We ran dielectric-dependent PBE0 on amorphous Si0.6Ge0.4O2 on GaN (remark: a learned potential made the glass) and found that its theoretical dielectric film band gap (Eg) is 8.54 eV.
We ran dielectric-dependent PBE0 on amorphous Zr0.6Si0.4O2 on GaN (remark: a learned potential made the glass) and found that its theoretical dielectric film band gap (Eg) is 6.73 eV.
We ran dielectric-dependent PBE0 on the a-TiO2–GaN interface (remark: a learned potential made the glass) and found that its theoretical dielectric film band gap (Eg) is 4.66 eV.
When the a-Si0.6Sr0.4O1.6–GaN interface is calculated with dielectric-dependent PBE0 (remark: a learned potential made the glass), the theoretical dielectric film band gap (Eg) is 7.72 eV.
When the a-Y0.9Zr0.1O0.94N0.4–4H-SiC interface is calculated with dielectric-dependent PBE0 (remark: a learned potential made the glass), the theoretical dielectric film band gap (Eg) is 3.75 eV.
When the a-Si0.8Al0.2O1.38N0.35–4H-SiC interface is calculated with dielectric-dependent PBE0 (remark: a learned potential made the glass), the theoretical dielectric film band gap (Eg) is 7.48 eV.
We ran dielectric-dependent PBE0 on the a-Si2Y2O7–4H-SiC interface (remark: a learned potential made the glass) and found that its theoretical dielectric film band gap (Eg) is 7.29 eV.
We ran dielectric-dependent PBE0 on the a-AlN–GaN interface (remark: a learned potential made the glass) and found that its theoretical dielectric film band gap (Eg) is 3.64 eV.